{"compound": "monoclinic K2ScPaTe4", "space_group": "P2/m", "method": "r²SCAN+rVV10", "electronic density of states N(EF) with SO coupling [per eV per atom]": 0.39}